Computed values

Within DD-RSH-CAM, a neutral O interstitial defect (Oᵢ) in Y₂Sc₃GaN₆ (space group C2/m, #12) (calculated in a cell of 36 atoms) is found to have a calculated widest gap near the Fermi level of 1.976 eV and a calculated gap between filled and empty levels of 1.976 eV. A Rh-for-In substitution (Rh_In) in TlSe-type In₀.₅Ga₀.₅Te (space group I4/mcm, #140) (1-in-8 replacement) was studied in HSE06 hybrid DFT (remark: doubtful: the cell isn't fully relaxed), where its calculated widest gap near the Fermi level equals 0.578 eV, its calculated gap between filled and empty levels equals 0.578 eV, its net spin moment of the cell equals 2 μB and its largest spin moment on one atom equals 1.801 μB.